NbCaO2S (P4/mmm) by LDA => energy of formation -2.55 eV/atom
VTi6SiC4 (P-6m2), (10-10) biaxial strain, ε = +1% by GGA-PBEsol => volume 12.1 Å³/atom
MoWC (I-4m2) by SevenNet-l3i5 (machine-learned potential) (remark: without LO-TO splitting) => top optical phonon 665 cm-1
SnRh2Mg (Fm-3m) by GGA-PBE => density of states within about 0.2 eV of the Fermi level 0.460 states/eV per atom, mean Fermi velocity 4.034 10⁵ m/s
tungsten telluride (WTe2) (Pmn21), -1% axial strain in the [010] direction by r²SCAN+D3(BJ) => longest distance from W to its first shell of neighbours 2.829 Å, mean transverse strain 0.272 %
ordered Sn0.125Si0.875 (P-43m), (001) biaxial strain, ε = +0.5% by PET-OMAD-S (machine-learned potential) => lowest optical phonon at the zone centre (negative if imaginary) 83.40 cm⁻¹
PtSnS2Se2, two-dimensional crystal, +2% in-plane uniaxial strain perpendicular to the shortest lattice vector, other dimensions fixed by r²SCAN => mean electron mass 0.47 m_e
ScGaAl2N4 (Pm) by r²SCAN (remark: without LO-TO splitting) => top optical phonon 733 cm-1
Ti2LaKO6 (Pmm2) by GGA-PBEsol => volume 11.8 Å³/atom
dititanium carbide (Ti2C) (Fd-3m), (001) biaxial strain, ε = +1% by GGA-PBEsol => density 4.538 g/cm³, mean distance to the nearest neighbour 2.084 Å, shortest distance from Ti to its first shell of neighbours 2.084 Å, longest distance from Ti to its first shell of neighbours 2.097 Å, strain normal to the (001) plane -1.079 %
Sn2HfZrO6 (P4/mmm) by MACE-MPA-0 (machine-learned potential) => volume 14.5 Å³/atom
ordered Si0.5Sn0.5 (P63/mmc) by LAK => energy of formation 0.70 eV/atom
L21 AlRu2Nb by optB88-vdW => energy of formation -0.65 eV/atom
Li3Ge (Fm-3m) by r²SCAN => volume 15.0 Å³/atom
ordered Sn0.5Si0.5O2 (P-3m1) by MACE-MPA-0 (machine-learned potential) => elastic constant C44 3.57 GPa
Hg4S2SeTe (P3m1) by GGA-PBE (remark: doubtful: it includes the strain energy of another functional's geometry) => energy of formation -0.11 eV/atom